With DFT (r2SCAN), we obtain for PbCs₂F₆ (space group P3̄m1) (remark: without LO-TO splitting) a highest Γ-point phonon frequency of 500 cm-1.

Calculations on cesium hexafluorohafnate (Cs₂HfF₆) (space group P3̄m1) with r2SCAN+rVV10 (remark: without LO-TO splitting) yield a highest Γ-point phonon frequency of 586 cm-1.

Calculations on BeMgTe₂ (space group I4̄2d) with hybrid DFT (HSE06) (remark: without LO-TO splitting) yield a highest Γ-point phonon frequency of 461 cm-1.

With hybrid DFT (HSE06), we obtain for beta-pearl ash (space group C2/c) (remark: without LO-TO splitting) a highest Γ-point phonon frequency of 1461 cm-1.

With r2SCAN+rVV10, we obtain for CdTl₂GeTe₄ (space group I4̄2m) (remark: without LO-TO splitting) a highest Γ-point phonon frequency of 220 cm-1.

With r2SCAN+rVV10, we obtain for SnHgTl₂Te₄ (space group I4̄2m) (remark: without LO-TO splitting) a highest Γ-point phonon frequency of 186 cm-1.

With r2SCAN+rVV10, we obtain for AgKTe (space group P6₃/mmc) (remark: without LO-TO splitting) a highest Γ-point phonon frequency of 148 cm-1.

Calculations on zinc hexafluorozirconate (ZnZrF₆) (space group Fm3̄m) with DFT (r2SCAN) (remark: without LO-TO splitting) yield a highest Γ-point phonon frequency of 664 cm-1.